First-principles data

acidic H₃O⁺-promoted hydrolysis of GeH(GeH₃)(OH)-GeH₃ in water breaking the Ge-Ge bond (cluster model of Ge), 3 further explicit waters, etchant at 1 mol/L, direct path with no adduct; ωB97M-V/SMD//B3LYP-D4 (remark: this method missed its lab check; probably too high, as the hydronium must stay beside the bond); electronic energy ΔE of the prereaction complex referenced to the free reactants: -49.7 kJ/mol; electronic energy of the transition state relative to the separated reactants (Ge-O forms, Ge-Ge breaks and H transfer): 113.6 kJ/mol; electronic energy ΔE of the product complex referenced to the free reactants: -36.3 kJ/mol
Si-O hydrolysis step in acidic wet etching of SiO₂ (modeled by the Si(OH)F₂-OSiH₃ cluster) with aqueous H₃O⁺, 4 further explicit waters, etchant at 1 mol/L, associative path; ωB97M-V/SMD//B3LYP-D4 (remark: this method missed its lab check; probably too high, as the hydronium must stay beside the bond); electronic energy ΔE of the prereaction complex referenced to the free reactants: -33.8 kJ/mol; electronic energy ΔE of the first TS (formation of the silicon-oxygen bond) with the isolated reactants as zero: -15.7 kJ/mol; electronic energy change from the separated reactants to the first intermediate (adduct): -34.0 kJ/mol; electronic energy of the second saddle point (H transfer) relative to the separated-reactant asymptote: -9.7 kJ/mol; electronic energy ΔE of intermediate 2 (adduct) referenced to the free reactants: -18.3 kJ/mol; electronic energy of the third saddle point (H transfer) relative to the separated-reactant limit: -8.0 kJ/mol
Ti-O bond breaking by H2O in the water-solvated Ti(OH)₃-OTi(OH)₃ cluster model of TiO₂, 6 further explicit waters, in pure water, hydrolysis; ωB97M-V/SMD//B3LYP-D4 (remark: this method missed its lab check; includes the metal's uptake of water; the metal may hold too few waters; forms with a further bridge, which can be much lower, were left out); electronic energy ΔE of the prereaction complex referenced to the free reactants: -94.7 kJ/mol; transition-state electronic energy for Ti–O bond cleavage relative to separated reactants: -65.0 kJ/mol; electronic energy ΔE of the product complex referenced to the free reactants: -62.8 kJ/mol
hydrolysis of the Si-P bond of Si(OH)₃-PH₂ (a cluster model of phosphorus-doped silicon) in aqueous solution, 3 further explicit waters, in pure water, associative path; ωB97M-V/SMD//B3LYP-D4 (remark: this method missed its lab check); electronic energy ΔE of the prereaction complex referenced to the free reactants: -41.4 kJ/mol; electronic energy ΔE of the first TS (formation of the silicon-oxygen bond) with the isolated reactants as zero: -0.8 kJ/mol; electronic energy change from the separated reactants to the first intermediate (adduct): 0.1 kJ/mol; relative electronic energy of transition state 2 (Si-P scission and H transfer, separated reactants as zero): 27.5 kJ/mol; relative electronic energy of the second intermediate (bond cleaved, new group at the center, separated reactants set to zero): 16.3 kJ/mol; electronic energy of the third saddle point (H transfer) relative to the separated-reactant limit: 21.3 kJ/mol
Si–O bond cleavage by aqueous OH⁻ in the low-k organosilicate cluster model Si(CH₃)(OH)₂-OSiH₃, 4 further explicit waters, etchant at 1 mol/L, associative path; ωB97M-V/SMD//B3LYP-D4 (remark: this method missed its lab check); electronic energy ΔE of the prereaction complex referenced to the free reactants: -80.9 kJ/mol; electronic energy ΔE of the first TS (formation of the silicon-oxygen bond) with the isolated reactants as zero: -27.0 kJ/mol; Eel(adduct intermediate) − Eel(separated reactants): -56.3 kJ/mol; Eel(TS2, Si–O cleavage) − Eel(separated reactants): -42.2 kJ/mol; electronic energy ΔE of the product complex referenced to the free reactants: -83.0 kJ/mol
cleavage of the Si–O bond in Si(OH)₂F-OH by aqueous H₂PO₄⁻, 3 further explicit waters, etchant at 1 mol/L, associative path; ωB97M-V/SMD//B3LYP-D4 (remark: this method missed its lab check); electronic energy ΔE of the prereaction complex referenced to the free reactants: -67.8 kJ/mol; electronic energy ΔE of the first TS (formation of the silicon-oxygen bond) with the isolated reactants as zero: -42.4 kJ/mol; Eel(adduct intermediate) − Eel(separated reactants): -59.8 kJ/mol; relative electronic energy of transition state 2 (Si-O scission and H transfer, separated reactants as zero): -25.5 kJ/mol; electronic energy ΔE of the product complex referenced to the free reactants: -61.7 kJ/mol
the aqueous cleavage of the Ge-Si bond of GeH(OH)2-SiH3 (a cluster model of SiGe) by HF with H3O⁺, 3 further explicit waters, etchant at 1 mol/L, its parts already together, associative path; ωB97M-V/SMD//B3LYP-D4 (remark: this method missed its lab check); electronic energy ΔE of the prereaction complex referenced to the free reactants: -56.4 kJ/mol; electronic energy of the first transition state (Ge–F bond formation with 2 hydrogen transfers) with respect to the isolated reactants: -29.7 kJ/mol; Eel(adduct intermediate) − Eel(separated reactants): -68.6 kJ/mol; electronic energy at the second saddle point (breaking Ge···Si bond, 4 transfers of H) with the separated reactants taken as zero: 113.3 kJ/mol; electronic energy ΔE of the product complex referenced to the free reactants: -77.6 kJ/mol
aqueous oxidation of the Ge-Si bond in Ge(OH)₃-SiH₃, a cluster model of SiGe, by peracetic acid with HF, 3 further explicit waters, etchant at 1 mol/L, its parts already together, multistep oxidation; ωB97M-V/SMD//B3LYP-D4 (remark: this method missed its lab check); electronic energy ΔE of the prereaction complex referenced to the free reactants: -41.5 kJ/mol; electronic energy ΔE of the first TS (formation of the germanium-fluorine bond) with the isolated reactants as zero: -24.7 kJ/mol; electronic energy change from the separated reactants to the first intermediate (adduct): -33.5 kJ/mol; electronic energy of the second transition state relative to the separated reactants (Si-F forms and Ge-F breaks): -11.9 kJ/mol; electronic energy of the second intermediate relative to the separated reactants (with the bond whole): -27.8 kJ/mol; electronic energy of the third saddle point (H transfer) relative to the separated-reactant limit: -24.7 kJ/mol
the aqueous cleavage of the Al-Sb bond of AlCl2(H2O)-SbH2 (a cluster model of AlSb) by acid hydrolysis with H3O⁺, 3 further explicit waters, etchant at 1 mol/L, hydrolysis; ωB97M-V/SMD//B3LYP-D4 (remark: this method missed its lab check; includes the metal's uptake of water; the metal may hold too few waters); electronic energy ΔE of the prereaction complex referenced to the free reactants: -46.8 kJ/mol; electronic energy of the transition state relative to the separated reactants (Al-Sb breaks and H transfer): -20.4 kJ/mol; electronic energy ΔE of the product complex referenced to the free reactants: -158.4 kJ/mol
the aqueous cleavage of the Zr-O bond of Zr(OH)3-OSi(OH)3 (a cluster model of a silicate of Zr) by H2O2 (keeping its O-O bond), 3 further explicit waters, etchant at 1 mol/L, a path on which the metal first binds the new group; ωB97M-V/SMD//B3LYP-D4 (remark: this method missed its lab check; includes the metal's uptake of water; the metal may hold too few waters; forms with a further bridge, which can be much lower, were left out); electronic energy ΔE of the prereaction complex referenced to the free reactants: -118.8 kJ/mol; ΔE(TS3) vs. separated reactants (2 H transfers): -95.9 kJ/mol
the aqueous cleavage of the Si-N bond of Si(OSiH3)3-NHSiH3 (a cluster model of silicon oxynitride) by two HF, 3 further explicit waters, etchant at 1 mol/L, its parts already together, associative path; ωB97M-V/SMD//B3LYP-D4 (remark: this method missed its lab check); electronic energy ΔE of the prereaction complex referenced to the free reactants: -29.4 kJ/mol; electronic energy ΔE of the first TS (formation of the silicon-fluorine bond) with the isolated reactants as zero: -26.3 kJ/mol; Eel(adduct intermediate) − Eel(separated reactants): -79.2 kJ/mol; Eel(TS2, Si–N cleavage) − Eel(separated reactants): -57.7 kJ/mol; electronic energy ΔE of the product complex referenced to the free reactants: -131.5 kJ/mol
silicon–oxygen bond rupture by F⁻ in water for the SiF₃–OSn(OH)₃ cluster representing tin silicate, 3 further explicit waters, etchant at 1 mol/L, associative path; ωB97M-V/SMD//B3LYP-D4 (remark: this method missed its lab check; includes the metal's uptake of water; the metal may hold too few waters; forms with a further bridge, which can be much lower, were left out); electronic energy ΔE of the prereaction complex referenced to the free reactants: -126.4 kJ/mol; electronic energy ΔE of the first TS (formation of the silicon-fluorine bond) with the isolated reactants as zero: -127.7 kJ/mol; electronic energy change from the separated reactants to the first intermediate (adduct): -154.9 kJ/mol; ΔE(TS2, 2 H transfers) relative to separated reactants: -115.5 kJ/mol; electronic energy ΔE of intermediate 2 (adduct) referenced to the free reactants: -144.5 kJ/mol; ΔEel(TS3, Si–O formation) vs. separated reactants: -127.2 kJ/mol
pure-water hydrolysis of Si-O in Si(CH₂NH₂)(OH)₂-OSiH₃, a cluster model of a low-κ film or a silane monolayer, 3 further explicit waters, in pure water, associative path; ωB97M-V/SMD//B3LYP-D4 (remark: this method missed its lab check); electronic energy ΔE of the prereaction complex referenced to the free reactants: -57.9 kJ/mol; electronic energy of the first transition state (Si–O bond formation with hydrogen transfer) with respect to the isolated reactants: -10.0 kJ/mol; Eel(adduct intermediate) − Eel(separated reactants): -56.9 kJ/mol; Eel(TS2, Si–O cleavage) − Eel(separated reactants): -27.7 kJ/mol; electronic energy ΔE of the product complex referenced to the free reactants: -55.3 kJ/mol
aqueous cleavage of the Si-O bond of Si(CH₂CH₂CF₃)(CH₃)₂-OSiH₃ (a cluster model of a silylated oxide or low-k film) by water, 3 further explicit waters, in pure water, associative path; ωB97M-V/SMD//B3LYP-D4 (remark: this method missed its lab check); electronic energy ΔE of the prereaction complex referenced to the free reactants: -29.2 kJ/mol; electronic energy ΔE of the first TS (formation of the silicon-oxygen bond) with the isolated reactants as zero: 86.1 kJ/mol; Eel(adduct intermediate) − Eel(separated reactants): 77.3 kJ/mol; relative electronic energy of transition state 2 (Si-O scission and H transfer, separated reactants as zero): 91.2 kJ/mol; electronic energy ΔE of the product complex referenced to the free reactants: -19.9 kJ/mol
aqueous cleavage of the Si-Si bond of SiF3-SiH2PH2 (a cluster model of phosphorus-doped silicon) by water, 3 further explicit waters, in pure water, associative path; ωB97M-V/SMD//B3LYP-D4 (remark: this method missed its lab check); electronic energy ΔE of the prereaction complex referenced to the free reactants: -26.5 kJ/mol; electronic energy of the first transition state (Si–O bond formation with hydrogen transfer) with respect to the isolated reactants: 5.2 kJ/mol; Eel(adduct intermediate) − Eel(separated reactants): -41.0 kJ/mol; SCF energy of TS2 relative to the separated reactants, Si-Si bond rupture with H transfer: 46.4 kJ/mol; electronic energy ΔE of the product complex referenced to the free reactants: -124.4 kJ/mol
rupture of the Si–N bond of Si(NH₂)(OH)₂-N(SiH₃)₂ (a molecular model of silicon nitride) by the OH⁻ anion together with the N(CH₃)₄⁺ cation in water, 3 further explicit waters, etchant at 1 mol/L, its parts already together, associative path; ωB97M-V/SMD//B3LYP-D4 (remark: this method missed its lab check); electronic energy ΔE of the prereaction complex referenced to the free reactants: -91.7 kJ/mol; electronic energy ΔE of the first TS (formation of the silicon-oxygen bond) with the isolated reactants as zero: -36.2 kJ/mol; electronic energy change from the separated reactants to the first intermediate (adduct): -81.5 kJ/mol; electronic energy of the second saddle point (H transfer) relative to the separated-reactant asymptote: -47.1 kJ/mol; electronic energy ΔE of intermediate 2 (adduct) referenced to the free reactants: -80.2 kJ/mol; electronic energy of the third saddle point (H transfer) relative to the separated-reactant limit: -76.2 kJ/mol
wet-chemical oxidation of the Ge-Si bond in SiGe (GeH(SiH₃)(OH)-SiH₃ cluster) by F⁻-containing aqueous H₂O₂, 3 further explicit waters, etchant at 1 mol/L, its parts already together, multistep oxidation; ωB97M-V/SMD//B3LYP-D4 (remark: this method missed its lab check); electronic energy ΔE of the prereaction complex referenced to the free reactants: -42.9 kJ/mol; electronic energy of the first transition state (Si–O bond formation with hydrogen transfer) with respect to the isolated reactants: 11.0 kJ/mol; electronic energy of the first intermediate relative to the separated reactants (with the bond whole): 1.5 kJ/mol; ΔE(TS2, 2 H transfers) relative to separated reactants: 24.2 kJ/mol; electronic energy of the second intermediate relative to the separated reactants (with the bond whole): 0.4 kJ/mol; electronic energy of the third transition state relative to the separated reactants (Ge-O forms, Ge-Si breaks, O-O breaks and 2 H transfers): 40.7 kJ/mol
the aqueous cleavage of the In-N bond of In(NH2)2(NH3)-NHIn(NH2)2(NH3) (a cluster model of InN) by OH⁻, 3 further explicit waters, etchant at 1 mol/L, hydrolysis; ωB97M-V/SMD//B3LYP-D4 (remark: this method missed its lab check; includes the metal's uptake of water; the metal may hold too few waters; forms with a further bridge, which can be much lower, were left out); electronic energy ΔE of the prereaction complex referenced to the free reactants: -194.3 kJ/mol; transition-state electronic energy for In–N bond cleavage relative to separated reactants: -155.5 kJ/mol; electronic energy ΔE of the product complex referenced to the free reactants: -179.1 kJ/mol
Ge–Ge bond scission by OH⁻ in water for the germanium model cluster Ge(OH)₂F–GeH₃, 3 further explicit waters, etchant at 1 mol/L, associative path; ωB97M-V/SMD//B3LYP-D4 (remark: this method missed its lab check); electronic energy ΔE of the prereaction complex referenced to the free reactants: -73.1 kJ/mol; electronic energy of the first transition state (Ge–O bond formation with 2 hydrogen transfers) with respect to the isolated reactants: -46.3 kJ/mol; electronic energy change from the separated reactants to the first intermediate (adduct): -96.2 kJ/mol; electronic energy at the second saddle point (breaking Ge···Ge bond) with the separated reactants taken as zero: -0.6 kJ/mol; relative electronic energy of the second intermediate (bond cleaved, new group at the center, separated reactants set to zero): -5.5 kJ/mol; ΔEel(TS3, Ge–O formation) vs. separated reactants: -1.4 kJ/mol
the aqueous cleavage of the Si-O bond of Si(OH)3-OTi(OH)3 (a cluster model of a silicate of Ti) by HF with H3O⁺, 3 further explicit waters, etchant at 1 mol/L, its parts already together, associative path; ωB97M-V/SMD//B3LYP-D4 (remark: this method missed its lab check; includes the metal's uptake of water; the metal may hold too few waters; forms with a further bridge, which can be much lower, were left out); electronic energy ΔE of the prereaction complex referenced to the free reactants: -116.8 kJ/mol; electronic energy of the first transition state (Si–F bond formation with hydrogen transfer) with respect to the isolated reactants: -90.6 kJ/mol; Eel(adduct intermediate) − Eel(separated reactants): -126.6 kJ/mol; Eel(TS2, Si–O cleavage) − Eel(separated reactants): -99.8 kJ/mol; electronic energy ΔE of the product complex referenced to the free reactants: -107.9 kJ/mol
the aqueous cleavage of the Si-O bond of Si(NH2)(OH)2-OSiH3 (a cluster model of silicon oxynitride) by OH⁻ with N(CH3)4⁺, 3 further explicit waters, etchant at 1 mol/L, its parts already together, associative path; ωB97M-V/SMD//B3LYP-D4 (remark: this method missed its lab check); electronic energy ΔE of the prereaction complex referenced to the free reactants: -88.7 kJ/mol; electronic energy ΔE of the first TS (formation of the silicon-oxygen bond) with the isolated reactants as zero: -33.9 kJ/mol; electronic energy change from the separated reactants to the first intermediate (adduct): -84.4 kJ/mol; electronic energy of the second saddle point (H transfer) relative to the separated-reactant asymptote: -64.7 kJ/mol; electronic energy ΔE of intermediate 2 (adduct) referenced to the free reactants: -91.7 kJ/mol; electronic energy of the third saddle point (H transfer) relative to the separated-reactant limit: -85.7 kJ/mol
the aqueous cleavage of the Ga-As bond of Ga(OH)2(H2O)-AsH2 (a cluster model of GaAs) by H3PO4, 6 further explicit waters, etchant at 1 mol/L, a path on which the metal first binds the new group; ωB97M-V/SMD//B3LYP-D4 (remark: this method missed its lab check; includes the metal's uptake of water; the metal may hold too few waters); electronic energy ΔE of the prereaction complex referenced to the free reactants: -100.7 kJ/mol; electronic energy ΔE of the first TS (formation of the gallium-oxygen bond) with the isolated reactants as zero: -70.1 kJ/mol; electronic energy of the first intermediate (bond intact, new non-water ligand on the metal) relative to the separated reactants: -117.3 kJ/mol; electronic energy of the second saddle point (H transfer) relative to the separated-reactant asymptote: -28.8 kJ/mol; electronic energy ΔE of intermediate 2 measured from the isolated reactants, with the bond retained and a new non-aqua ligand on the metal: -87.5 kJ/mol; electronic energy ΔE of the product complex referenced to the free reactants: -105.3 kJ/mol
aqueous reaction Hf(OSiH₃)₂(OH)-OSiH₃ + H₃PO₄ (Hf–O cleavage, Hf silicate cluster model), 3 further explicit waters, etchant at 1 mol/L, a path on which the metal first binds the new group; ωB97M-V/SMD//B3LYP-D4 (remark: this method missed its lab check; includes the metal's uptake of water; the metal may hold too few waters; forms with a further bridge, which can be much lower, were left out); electronic energy ΔE of the prereaction complex referenced to the free reactants: -143.7 kJ/mol; electronic energy ΔE of the first TS (formation of the hafnium-oxygen bond) with the isolated reactants as zero: -116.0 kJ/mol; electronic energy of the first intermediate (bond intact, new non-water ligand on the metal) relative to the separated reactants: -175.6 kJ/mol; ΔE(TS2, 2 H transfers) relative to separated reactants: -137.9 kJ/mol; electronic energy ΔE of intermediate 2 measured from the isolated reactants, with the bond retained and a new non-aqua ligand on the metal: -150.2 kJ/mol; relative electronic energy of TS3 (Hf-O scission, separated reactants set to zero): -125.3 kJ/mol